Simulation summary

Q: What does r2SCAN+rVV10 give for tetragonal SnLa₂BaOS [P4/nmm]?
A: The shear elastic modulus is 30 GPa and the Young modulus is 78 GPa.

Task: estimate the r²SCAN result for cubic Zr₃HfCN₃ [Pm3̄m].
Answer: shear elastic modulus 175 GPa and Young modulus 429 GPa

Task: estimate the r2SCAN+rVV10 result for hexagonal CaLiAs [P6̄2m].
Answer: shear elastic modulus 41 GPa and Young modulus 96 GPa

Q: What does r²SCAN give for Ba3VO5 [P4/mmm]?
A: The shear elastic modulus is 49 GPa and the Young modulus is 127 GPa.

Task: estimate the r2SCAN+rVV10 result for tetragonal lithium aluminum disulfide [P4̄m2].
Answer: shear elastic modulus 24 GPa and Young modulus 64 GPa

Task: estimate the r²SCAN result for tetragonal Al₄Eu [I4/mmm].
Answer: shear elastic modulus 33 GPa and Young modulus 83 GPa

Q: What does r²SCAN give for UReB4 [P2/m]?
A: The shear elastic modulus is 207 GPa and the Young modulus is 485 GPa.

Task: estimate the GGA-PBEsol result for BaTh(BO3)2 [R-3].
Answer: shear elastic modulus 28 GPa and Young modulus 76 GPa

Task: estimate the r²SCAN result for monoclinic Nb₄MgLi₂O₈ [P2/m].
Answer: shear elastic modulus 116 GPa and Young modulus 283 GPa

Task: estimate the r2SCAN+D4 result for tetragonal germanium disulphide [P4₂/nmc].
Answer: shear elastic modulus 19 GPa and Young modulus 47 GPa
Experiment gives GeS2 (amorphous) a shear modulus of 8.9 GPa and a Young's modulus of 20 GPa.

Task: estimate the r²SCAN result for CsBaMnCrN4 [Pbcm].
Answer: shear elastic modulus 24 GPa and Young modulus 62 GPa

Task: estimate the r²SCAN result for tetragonal ZnRh₂Fe [I4/mmm].
Answer: shear elastic modulus 91 GPa and Young modulus 237 GPa

Task: estimate the r²SCAN result for Li4MgZn3N4 [P-43m].
Answer: shear elastic modulus 92 GPa and Young modulus 221 GPa

Task: estimate the r2SCAN+rVV10 result for BaCdAlF7 [P2/c].
Answer: shear elastic modulus 30 GPa and Young modulus 80 GPa

Task: estimate the r²SCAN result for orthorhombic cadmium germanium diarsenide [Pmc2₁].
Answer: shear elastic modulus 28 GPa and Young modulus 72 GPa
In the lab, CdGeAs2 (I-42d) shows a shear modulus of 28 GPa and a Young's modulus of 74 GPa.

Task: estimate the r2SCAN+rVV10 result for trigonal In₄Ni₆Rb [P3̄m1].
Answer: shear elastic modulus 30 GPa and Young modulus 75 GPa